r2SCAN+rVV10 run on CoCp2 adsorbed on aminated monoclinic HfO2(001), with 3.8 bridging NH2 and 3.8 bridging OH per nm², adsorbed as the whole molecule, 0.95 per square nanometre (remark: the surface is metastable, as it has a lower form) finished: slab deformation energy = 0.02 eV, E(adsorbate in adsorbed geometry) − E(relaxed free adsorbate) = 0.01 eV, ΔE_int of the deformed adsorbate and slab = -0.70 eV, non-local van der Waals contribution to the adsorption energy = -0.49 eV
r2SCAN+rVV10 run on SiH3(NMe2) adsorbed on β-Si3N4(10-10) with 4.5 NH2 and 4.5 NH per nm², adsorbed as the whole molecule, 0.76 per square nanometre finished: slab deformation energy = 0.02 eV, E(adsorbate in adsorbed geometry) − E(relaxed free adsorbate) = 0.03 eV, ΔE_int of the deformed adsorbate and slab = -0.58 eV, non-local van der Waals contribution to the adsorption energy = -0.31 eV
r2SCAN+rVV10 run on La(iPrCp)3 adsorbed on α-cristobalite SiO2(101) with 4.9 single silanols per nm², adsorbed as the whole molecule, 0.61 per square nanometre finished: slab deformation energy = 0.32 eV
r2SCAN+rVV10 run on CHF3 adsorbate on Si(111) with a complete Si–Cl termination layer, adsorbed as the whole molecule, 0.87 per square nanometre finished: slab deformation energy = 0.00 eV, E(adsorbate in adsorbed geometry) − E(relaxed free adsorbate) = 0.00 eV, ΔE_int of the deformed adsorbate and slab = -0.17 eV, non-local van der Waals contribution to the adsorption energy = -0.11 eV, zero-point vibrational energy difference upon adsorption = 0.01 eV, ω_max of the adsorbate (harmonic) = 3110 cm^-1
r2SCAN+rVV10 run on CH4 on an isolated monolayer of MoSe2, adsorbed as the whole molecule, 0.66 per square nanometre finished: slab deformation energy = 0.00 eV, E(adsorbate in adsorbed geometry) − E(relaxed free adsorbate) = 0.00 eV, ΔE_int of the deformed adsorbate and slab = -0.12 eV, non-local van der Waals contribution to the adsorption energy = -0.09 eV, zero-point vibrational energy difference upon adsorption = 0.02 eV, ω_max of the adsorbate (harmonic) = 3143 cm^-1
r2SCAN+rVV10 run on AlMe2(OiPr) adsorbed on hydroxylated wurtzite ZnO(0001), with 5.6 bridging OH per nm², coverage 0.92 per nm², intact (remark: the slab has an unscreened polarization field; a bond of the surface opens) finished: slab deformation energy = 1.50 eV, E(adsorbate in adsorbed geometry) − E(relaxed free adsorbate) = 1.55 eV, ΔE_int of the deformed adsorbate and slab = -6.12 eV, non-local van der Waals contribution to the adsorption energy = -0.62 eV
r2SCAN+rVV10 run on NiCp2 adsorbed on Ru(0001), with a quarter layer of O in hcp hollows (2×2), coverage 0.99 per nm², intact (remark: partly dissociated, with a bond stretched by over 18%) finished: slab deformation energy = 0.20 eV, E(adsorbate in adsorbed geometry) − E(relaxed free adsorbate) = 4.54 eV, ΔE_int of the deformed adsorbate and slab = -6.42 eV, non-local van der Waals contribution to the adsorption energy = -1.12 eV
r2SCAN+rVV10 run on N2 on the clean rutile TiO2(110) surface, adsorbed as the whole molecule, 0.87 per square nanometre finished: slab deformation energy = 0.03 eV, E(adsorbate in adsorbed geometry) − E(relaxed free adsorbate) = 0.00 eV, ΔE_int of the deformed adsorbate and slab = -0.41 eV, non-local van der Waals contribution to the adsorption energy = -0.13 eV, zero-point vibrational energy difference upon adsorption = 0.04 eV, ω_max of the adsorbate (harmonic) = 2439 cm^-1